First-principles data

## intermetallic CaSc$_{2}$Pt$_{3}$ (P4/mmm, no. 123), ε_[001] = +3%, uniaxial
GGA-PBEsol results
calculated band-gap energy: 0.00 eV

## intermetallic Hf$_{3}$RhNi$_{2}$Al$_{3}$ (P$\bar{6}$2m, no. 189)
HSE06 hybrid DFT results
mean density of states in a window of roughly ±0.2 eV centred on E$_{F}$: 0.399 states/eV per atom

## Cd2Sn2ZnSe5 (R3m), at 1.5 GPa
GGA-PBEsol results
mean density of states in a window of roughly ±0.2 eV centred on E$_{F}$: 0.115 states/eV per atom

## B$_{7}$N$_{3}$As$_{2}$Sb$_{2}$ (R3m, no. 160)
HSE06 hybrid DFT results
calculated band-gap energy: 0.00 eV

## CdGeBr4 (C2/m)
GW (G0W0 from HSE06) results
calculated band-gap energy: 4.09 eV

## sulvanite-type Cu$_{3}$VSe$_{4}$, P$\bar{4}$3m before relaxation
MACE-MPA-0 (machine-learned potential) results
ΔE$_{f}$: -0.49 eV per atom

## Ba$_{2}$NCl (R$\bar{3}$m, no. 166)
r2SCAN meta-GGA results
average volume per atom: 27.7 Å³/atom

## CdHg$_{3}$S$_{2}$TeSe (Amm2, no. 38)
Stillinger-Weber (force field) results
average volume per atom: 27.8 Å³/atom

## intermetallic MnRhAgSn (F$\bar{4}$3m, no. 216)
r2SCAN meta-GGA results
crystal density: 9.635 g cm⁻³
mean nearest-neighbour (NN) spacing: 2.781 angstrom
lattice parameter a: 6.423 angstrom
Mn-site bond length averaged over the 8 nearest neighbours: 2.781 angstrom

## In$_{2}$Zn$_{2}$O$_{5}$ (indium zinc oxide) (P$\bar{3}$m1, no. 164)
rev-vdW-DF2 results
electron band mass: 0.18 m_e

## Zn$_{2}$PAs$_{3}$ (Cmc2$_{1}$, no. 36)
PBE0 results
calculated band-gap energy: 1.48 eV

## C$_{4}$H$_{12}$P$_{10}$S$_{8}$ (P$\bar{1}$, no. 2), P = 2 GPa
HSEsol results
calculated band-gap energy: 0.79 eV

## MgScS2 (R-3m)
SCAN results
average volume per atom: 17.6 Å³/atom

## NbMn$_{2}$O$_{6}$ (niobium manganese oxide) (C2/m, no. 12)
rVV10 results
crystal density: 4.776 g cm⁻³
mean nearest-neighbour (NN) spacing: 1.950 angstrom
lattice parameter a: 10.44 angstrom
b-axis length: 3.019 angstrom
unit-cell edge length c: 6.716 angstrom
β (conventional cell): 100.9 degrees

## Co5Ni4 (I4/mmm)
BEEF-vdW results
magnetic moment per atom: 1.17 μB/atom

## Cu$_{2}$InGaO$_{4}$ (copper indium gallium oxide) (R$\bar{3}$m, no. 166)
GGA-PBEsol results
remark: doubtful
hole effective mass (harmonic mean over directions): 2.644 m_e

## Ti$_{4}$Rh$_{4}$Sb$_{3}$As (P$\bar{4}$3m, no. 215)
GGA-PBEsol results
average volume per atom: 18.1 Å³/atom

## Si$_{2}$CN$_{4}$ (Aea2, no. 41), ε_[010] = +0.5%, uniaxial
GGA-PBEsol results
remark: doubtful
hole effective mass (harmonic mean over directions): 2.138 m_e

## Nb2VSe4Te2 (P3m1)
vdW-DF results
calculated band-gap energy: 0.00 eV

## Pb$_{3}$P$_{2}$O$_{8}$ (C2/m, no. 12)
MACE-MPA-0 (machine-learned potential) results
remark: doubtful: it includes the strain energy of another functional's geometry
ΔE$_{f}$: -2.02 eV per atom
experiment: Pb3P2O8 (C2/c): formation enthalpy -620.3 kcal/mol (single crystal, 298 K)

## intermetallic Au$_{2}$Sn (Fm$\bar{3}$m, no. 225)
WC results
calculated band-gap energy: 0.00 eV

## intermetallic Zr$_{4}$Pd$_{5}$In (P4/mmm, no. 123), ε_[110] = +1%, uniaxial
GGA-PBEsol results
mean density of states in a window of roughly ±0.2 eV centred on E$_{F}$: 0.911 states/eV per atom
elastic strain energy: 0.294 meV/atom
uniaxial tensile stress (negative in compression): 0.681 GPa

## intermetallic BaCuZnAl (R3m, no. 160)
r2SCAN meta-GGA results
lattice parameter a: 4.349 angstrom
unit-cell edge length c: 17.59 angstrom
crystal density: 5.070 g cm⁻³
mean nearest-neighbour (NN) spacing: 2.713 angstrom

## intermetallic Cr$_{3}$Fe$_{5}$ (Cmmm, no. 65), +1% (001) biaxial strain
MEAM (force field) results
average volume per atom: 11.9 Å³/atom

## C$_{6}$HF$_{2}$N$_{3}$O$_{6}$ (C2, no. 5), P = 1.5 GPa
evGW0@PBEsol results
calculated minimum direct energy gap: 6.208 eV

## Ta2W3Nb2 (R-3m)
r2SCAN meta-GGA results
average volume per atom: 16.9 Å³/atom

## Ta5Fe (P4/mmm)
WC results
mean density of states in a window of roughly ±0.2 eV centred on E$_{F}$: 0.854 states/eV per atom
spin polarization around the Fermi energy: 5.21 %
max. atomic spin moment m$_{s}$: 0.921 Bohr magnetons

## intermetallic ZrTaNb (P3m1, no. 156)
r2SCAN meta-GGA results
reflectivity at 589 nm: 56.34 %
extinction coefficient at 589 nm: 3.062
n(193 nm): 1.041
extinction coefficient at 193 nm: 2.764

## intermetallic Al$_{2}$Ir (I4$_{1}$/amd, no. 141), constrained to the Al$_{2}$Cu lattice
DFT-LDA results
mean density of states in a window of roughly ±0.2 eV centred on E$_{F}$: 0.380 states/eV per atom

## Pb$_{3}$SnSe$_{2}$Te$_{2}$ (P4/mmm, no. 123)
r2SCAN meta-GGA results
ΔE$_{f}$: -0.50 eV per atom

## intermetallic CrPt$_{5}$ (Cmmm, no. 65)
GGA-PBEsol results
magnetic moment per atom: 0.41 μB/atom

## SbN$_{2}$F$_{5}$ (Immm, no. 71)
TASK results
electron band mass: 1.53 m_e